DFT results

HSE06 run on interfacial S on Ge lattice sites at the Al(001)/Ge(001) contact, 2D concentration of 1.55×10¹⁴ atoms per cm² (remark: another sort of site lies lower; an idealized interface; the same calculation in r2SCAN failed its lab check) finished: change in n-type Schottky barrier height (doped − undoped) = -0.11 eV
r²SCAN run on C49-TiSi2(010)/Si(001):Sn_Si, interface site, 2D concentration of 0.84×10¹⁴ atoms per cm² (remark: an idealized interface; this method failed its lab check) finished: change in n-type Schottky barrier height (doped − undoped) = 0.04 eV
r²SCAN run on Si→Al substitution at the WSi2(110)/Si(111) junction interface, 2D concentration of 1.95×10¹⁴ atoms per cm² (remark: an idealized interface; this method failed its lab check) finished: change in n-type Schottky barrier height (doped − undoped) = 0.15 eV
r²SCAN run on Zr impurity at the Ni site of the NiSi(001)/Si(001) heterointerface, 2D concentration of 1.12×10¹⁴ atoms per cm² (remark: another sort of site lies lower; an idealized interface; this method failed its lab check) finished: change in n-type Schottky barrier height (doped − undoped) = -0.09 eV
r²SCAN run on Si→As substitution at the Ti5Si3(0001)/Si(111) junction interface, 2D concentration of 0.65×10¹⁴ atoms per cm² (remark: another sort of site lies lower; an idealized interface; this method failed its lab check) finished: change in n-type Schottky barrier height (doped − undoped) = -0.01 eV
r²SCAN run on Si→Ga substitution at the NiSi(100)/Si(111) junction interface, 2D concentration of 0.65×10¹⁴ atoms per cm² (remark: an idealized interface; this method failed its lab check) finished: change in n-type Schottky barrier height (doped − undoped) = 0.04 eV
r²SCAN run on substitutional Al on the Ge/Si site at the CoSi2(001)/Si0.5Ge0.5(001) interface, 2D concentration of 0.81×10¹⁴ atoms per cm² (remark: an idealized interface; this method failed its lab check) finished: change in n-type Schottky barrier height (doped − undoped) = 0.08 eV
r²SCAN run on Se in place of Si at the interface of C49-TiSi2(131) on Si(111), 0.65×10¹⁴ per cm² (remark: a nearly equal site gives another shift; an idealized interface; this method failed its lab check) finished: change in n-type Schottky barrier height (doped − undoped) = -0.18 eV
r²SCAN run on H interstitial at the A-type CoSi2(111)/Si(111) interface, 2D concentration of 1.95×10¹⁴ atoms per cm² (remark: an idealized interface; this method failed its lab check) finished: change in n-type Schottky barrier height (doped − undoped) = 0.03 eV
r²SCAN run on Si→B substitution at the NiSi(101)/Si(111) junction interface, 2D concentration of 0.97×10¹⁴ atoms per cm² (remark: the Fermi level reaches a band edge; an idealized interface; this method failed its lab check) finished: change in n-type Schottky barrier height (doped − undoped) = 0.30 eV
r²SCAN run on H as an interstitial at the interface of Pd(001) on GaN(0001), 0.71×10¹⁴ per cm² (remark: an idealized interface; this method failed its lab check on Si and Ge) finished: change in n-type Schottky barrier height (doped − undoped) = -0.01 eV
r²SCAN run on C49-TiSi2(010)/Si(001):C_Si, interface site, 2D concentration of 0.84×10¹⁴ atoms per cm² (remark: another sort of site lies lower; an idealized interface; this method failed its lab check) finished: change in n-type Schottky barrier height (doped − undoped) = 0.02 eV
HSE06 run on Sn in place of Ga at the interface of Pt(110) on β-Ga2O3(100), 1.89×10¹⁴ per cm² (remark: a lone dopant may differ; an idealized interface; the same calculation in r2SCAN failed its lab check on Si and Ge) finished: change in n-type Schottky barrier height (doped − undoped) = -0.20 eV
HSE06 run on Si→N substitution at the PtSi(110)/Si(111) junction interface, 2D concentration of 1.3×10¹⁴ atoms per cm² (remark: another sort of site lies lower; a coarse k-mesh; an idealized interface; the same calculation in r2SCAN failed its lab check) finished: change in n-type Schottky barrier height (doped − undoped) = 0.25 eV
HSE06 run on Sb in place of Ge or Si at the interface of NiSi0.5Ge0.5(010) on Si0.5Ge0.5(001), 1.62×10¹⁴ per cm² (remark: an idealized interface; the same calculation in r2SCAN failed its lab check) finished: change in n-type Schottky barrier height (doped − undoped) = -0.23 eV
r²SCAN run on Ge in place of Si at the interface of CoSi2(111) on Si(111), type B, 0.65×10¹⁴ per cm² (remark: an idealized interface; this method failed its lab check) finished: change in n-type Schottky barrier height (doped − undoped) = -0.01 eV
HSE06 run on Si→S substitution at the MoSi2(001)/Si(110) junction interface, 2D concentration of 1.59×10¹⁴ atoms per cm² (remark: an idealized interface; the same calculation in r2SCAN failed its lab check) finished: change in n-type Schottky barrier height (doped − undoped) = -0.11 eV
r²SCAN run on Ge→N substitution at the NiGe(010)/Ge(001) junction interface, 2D concentration of 1.55×10¹⁴ atoms per cm² (remark: another sort of site lies lower; the Fermi level reaches a band edge; an idealized interface; this method failed its lab check) finished: change in n-type Schottky barrier height (doped − undoped) = 0.02 eV
r²SCAN run on Si→Bi substitution at the WSi2(110)/Si(111) junction interface, 2D concentration of 0.49×10¹⁴ atoms per cm² (remark: an idealized interface; this method failed its lab check) finished: change in n-type Schottky barrier height (doped − undoped) = -0.16 eV
HSE06 run on TiN(111)/4H-SiC(0001) interface with interstitial hydrogen, 2D concentration of 3.05×10¹⁴ atoms per cm² (remark: an idealized interface; the same calculation in r2SCAN failed its lab check on Si and Ge) finished: change in n-type Schottky barrier height (doped − undoped) = -0.37 eV
r²SCAN run on F_i at the C54-TiSi2(311)/Si(111) interface, 2D concentration of 0.43×10¹⁴ atoms per cm² (remark: another sort of site lies lower; an idealized interface; this method failed its lab check) finished: change in n-type Schottky barrier height (doped − undoped) = 0.00 eV
HSE06 run on PtSi(001)/Si(001) interface with As substituted for Si, 2D concentration of 0.84×10¹⁴ atoms per cm² (remark: a nearly equal site gives another shift; an idealized interface; the same calculation in r2SCAN failed its lab check) finished: change in n-type Schottky barrier height (doped − undoped) = -0.23 eV
r²SCAN run on Si→P substitution at the PdSi(001)/Si(111) junction interface, 2D concentration of 1.3×10¹⁴ atoms per cm² (remark: a nearly equal site gives another shift; an idealized interface; this method failed its lab check) finished: change in n-type Schottky barrier height (doped − undoped) = 0.04 eV
r²SCAN run on Ge→C substitution at the NiGe(212)/Ge(001) junction interface, 2D concentration of 1.55×10¹⁴ atoms per cm² (remark: another sort of site lies lower; the Fermi level reaches a band edge; a lone dopant may differ; an idealized interface; this method failed its lab check) finished: change in n-type Schottky barrier height (doped − undoped) = 0.01 eV